Computed values

1. rhombohedral ordered Mg0.75Zn0.25Se (space group R-3m, rhombohedral): GGA-PBEsol lowest optical-branch frequency at the BZ center (negative for an imaginary mode) 52.05 1/cm
2. tetragonal CaZn2SnSi (space group I-4m2, tetragonal): SevenNet-0 (machine-learned potential) (remark: without LO-TO splitting) maximum zone-center phonon frequency (no LO-TO splitting) 211 1/cm
3. monoclinic HfSnS2Se2 (space group Pm, monoclinic): BEEF-vdW ΔH_f -0.89 eV per atom
4. tetragonal BaAl2AgGe (space group I4mm, tetragonal): PET-MAD-S 1.6 (machine-learned potential) lowest optical-branch frequency at the BZ center (negative for an imaginary mode) 97.03 1/cm
5. orthorhombic Fr3CsPt2H4 (space group Amm2, orthorhombic), biaxial ε_∥ = -1.5%, (100) plane: HSE calculated band gap 2.07 eV
6. orthorhombic ordered GaAs0.75Sb0.25 (space group Amm2, orthorhombic): HSE12s calculated minimum direct band gap 0.655 eV [measured: GaAs0.75Sb0.25 (alloy, F-43m): band gap 1.08 eV (film, 300 K, photoemission)]
7. trigonal MgMn3Se3Te (space group P3m1, trigonal): DFT-LDA (remark: not the ground state; doubtful: it includes the strain energy of another functional's geometry) ΔH_f -0.10 eV per atom
8. monoclinic Cu2HgSnSe3Te (space group Cm, monoclinic), biaxial ε_∥ = -1.5%, (010) plane: GGA-PBEsol density of states N(E) averaged over approximately E_F ± 0.2 eV 0.093 states/eV per atom, E_strained − E_unstrained 3.345 meV per atom, mean in-plane stress σ_∥ (positive = tensile) -1.401 GPa
9. rhombohedral BeCdZn2S4 (space group R3m, rhombohedral), biaxial ε_∥ = +1.5%, (0001) plane: GGA-PBEsol lowest optical-branch frequency at the BZ center (negative for an imaginary mode) 43.19 1/cm, average electronic part of the relative permittivity 5.991, long-wavelength refractive index n_∞ averaged over polarisation directions 2.448, optical birefringence (extraordinary minus ordinary) 0.024
10. hexagonal RbZnP (space group P-6m2, hexagonal): HSE (remark: doubtful: it includes the strain energy of another functional's geometry) ΔH_f -0.47 eV per atom
11. rhombohedral Pt3Si2 (space group R-3m, rhombohedral): GGA-PBEsol lowest optical-branch frequency at the BZ center (negative for an imaginary mode) -107.4 1/cm
12. Nb4AsP3 (space group C2): r²SCAN unit-cell edge length a 4.766 Å, b-axis lattice constant 11.53 Å, c 4.766 Å, mass density 6.842 g/cm^3, ⟨d_NN⟩ 2.547 Å, angle β between the conventional lattice vectors a and c 90.35 degrees
13. TiSnS2Se2 (space group P1): DFT-LDA (remark: doubtful) average volume per atom 21.3 A^3/atom
14. TiNbAl (space group P63/mmc): GGA-PBEsol density of states N(E) averaged over approximately E_F ± 0.2 eV 0.463 states/eV per atom
15. NbZrW (space group Imma), on the lattice of NbVW: r²SCAN density of states N(E) averaged over approximately E_F ± 0.2 eV 0.715 states/eV per atom, Drude plasma energy ħω_p averaged over directions 4.678 eV, orientation-averaged ρλ product 11.27 10⁻¹⁶ Ω m²
16. rhombohedral LaBN2 (space group R-3m, rhombohedral): r²SCAN (remark: doubtful) hole effective mass (harmonic mean over directions) 0.822 m₀